DFT results

According to r2SCAN meta-GGA, cesium oxide (P-3m1) has an electronic permittivity by r2SCAN of 4.09.

At the r2SCAN+rVV10 level, ordered Cs0.5Rb0.25K0.25I (P4/mmm) shows a net moment of 0.0 μB/atom.

Experimentally, PbO (Pbcm) has a formation enthalpy of -217.3 kJ/mol (massicot, 298 K). At the HSE06 hybrid DFT level, lead(II) oxide (Pbcm) shows an energy of formation of -1.0 eV/atom.

At the r2SCAN meta-GGA level, potassium cyanate (Pbcm) shows a density of 2.10 g/cm³ and a cohesive energy of 5.11 eV/atom.

According to r2SCAN+rVV10, Na2ZnSe2 (Cmc2_1) has a cooling rate of a hot electron by polar phonons of 1.461 eV/ps, a time between a hot electron's emissions of polar phonons of 12.6 fs, a mass of a hot electron of 0.217 mₑ, a cooling rate of a hot hole by polar phonons of 4.303 eV/ps, a time between a hot hole's emissions of polar phonons of 4.3 fs and a mass of a hot hole of 1.398 mₑ.

According to r2SCAN meta-GGA, lithium hexafluorozirconate (C2/c) has a density of 3.78 g/cm³, an energy above competing phases of -12 meV/atom and a cohesive energy of 5.26 eV/atom.

According to r2SCAN meta-GGA, BaCrSe2 (Pmmn) (remark: the magnetic order is undecided) has a net moment of 1.0 μB/atom.

At the r2SCAN+rVV10, for the best-conducting or the mean polarisation level, GaSb (I-4m2) (remark: above a zero of ε1 at 1.27 eV that is too damped to count) shows an energy of the lowest plasmon for the best-conducting or the mean polarisation of 14.92 eV.

At the a calculation of effective masses (r2SCAN on HSE06's structure, without spin-orbit coupling) level, Na2SnTeO6 (R-3) shows a mean hole mass of 3.05 mₑ, a density-of-states mass of the electrons of 0.47 mₑ, an electron mass in the lightest direction of 0.38 mₑ, an electron mass in the heaviest direction of 0.53 mₑ, an electrons' distance to the next band at their edge of 5.00 eV and a density-of-states mass of the holes of 5.79 mₑ.

At the r2SCAN meta-GGA level, BiPaO4 (P4/mmm) shows a volume of 14 Å³/atom.

At the r2SCAN+rVV10, for the best-conducting or the mean polarisation level, LuThSb2Te2 (P4mm) shows an energy of the lowest plasmon for the best-conducting or the mean polarisation of 15.97 eV.

At the r2SCAN meta-GGA level, CsRb2Ta(O2)4 (I-42m) shows a net moment of 0.0 μB/atom.